DFT results

## (110)-oriented La₅Ag₃ surface (space group P4/mmm), 13.3 Å film
HSEsol results
DOS within ~0.2 eV of EF: 0.839 states/eV per atom